DFT results

α-cristobalite SiO<sub>2</sub>(101) surface with 4.9 single silanols/nm², etch step (*NH)(*O)2SiF + HCl(g) → (*NH)(*O)SiClF + *OH (HCl breaking the Si-O back bond; NH in place of one of the site's O neighbours), 1.63 nm² slab model by HSE06-D3(BJ)//r²SCAN+rVV10 (remark: r2SCAN+rVV10 missed its lab check on barriers) -> E<sub>a</sub> (from the adsorbed state) 1.53 eV, E<sub>TS</sub> (relative to separated reactants) 1.17 eV, ΔE‡_rev 0.40 eV
amorphous Si3N4 with 4.3 NH2 and 4.3 NH per nm², etch step (*N)SiF3 + HF(g) → *NH + SiF4(g) (HF breaking the last Si-N back bond; once the site has reacted with 2 HF), at the Si that starts bonded to F at 1.57, F at 1.58, F at 1.59 and N at 1.68 Å, whose 1.68 Å bond breaks, 1.16 nm² cell by rev-vdW-DF2//r²SCAN+rVV10 (remark: r2SCAN+rVV10 missed its lab check on barriers; a higher saddle may lie on the way; its edge-sharing tetrahedra may be unusually reactive; one patch of a glass that a learned potential made; one site of one small amorphous model; the reference surface relaxed to a lower form; the surface is metastable, as it has a lower form) -> E<sub>a</sub> (from the adsorbed state) 1.72 eV, E<sub>TS</sub> (relative to separated reactants) 0.92 eV, ΔE‡_rev (adsorbed products → TS) 2.01 eV
Si(110) surface with its remaining dangling bonds terminated by H, reaction Ga(CH3)3(g) → Ga(CH3)2* + CH3* (dissociative adsorption) at two top atoms that face each other across a trough (bare Si and bare Si), lateral cell area of 1.25 nm² by r²SCAN+rVV10 (remark: this method missed its lab check on barriers; no saddle was found; the barrier from the intact adsorbed state is unknown) -> E<sub>a</sub> from the start of the path 0.00 eV
Ge(111) with a monolayer of H (one on each outermost Ge atom), etch step (*Ge)3GeH + N2O(g) → (*Ge)2GeH-O-*Ge + N2(g) (N2O inserting O into the Ge-Ge back bond), 1.25 nm² slab model by RPBE//r²SCAN+rVV10 (remark: r2SCAN+rVV10 missed its lab check on barriers; a lower path may exist) -> E<sub>a</sub> (from the adsorbed state) 2.25 eV, E<sub>TS</sub> (relative to separated reactants) 2.32 eV, ΔE‡_rev (adsorbed products → TS) 3.90 eV, overall energy barrier (largest increase from any state to a subsequent one, including desorption) 2.32 eV
bare W(110), reaction C5H5* → C5H4* + H* (ligand's decomposition on a metal; following CpH → C5H5* + H), 1.13 nm² cell by RPBE//r²SCAN+rVV10 -> reaction barrier 0.94 eV, backward reaction barrier 0.96 eV